{"compound": "conversion of adsorbed Al(CH3)3Cl and adsorbed ScCl2 into adsorbed Al(CH3)2Cl and adsorbed Sc(CH3)Cl2 on Al/Sc-terminated Al3Sc(111)", "method": "r2SCAN+rVV10//rev-vdW-DF2", "remark": "the same calculation in rev-vdW-DF2 missed its lab check; an adsorbate has partly split; the saddle is only one stage's, and another may be higher; DFT didn't follow the whole path", "Ea relative to separately adsorbed reactants [eV]": 0.18}
{"compound": "amidine formation on Ni(111) via Me-amd(ad) + NH3(ad) → HMe-amd(ad) + NH2(ad)", "system": "HMe-amd: N,N'-dimethylacetamidine, Me-amd: N,N'-dimethylacetamidinate", "method": "RPBE//rev-vdW-DF2", "Ea relative to separately adsorbed reactants [eV]": 1.19}